Computed values

(011) Sc₂TeS₂ surface [Immm] | r²SCAN+rVV10 | γ_surf: 0.51 J/m^2
(01-18) Ti₄Ga₂N₃ surface [R-3m] | r²SCAN | γ_surf: 1.40 J/m^2
Zr2MoC3 [C2/m], (131) surface | r²SCAN | γ_surf: 1.40 J/m^2
YOsIr [R-3m], (11-29) surface | r²SCAN | γ_surf: 2.27 J/m^2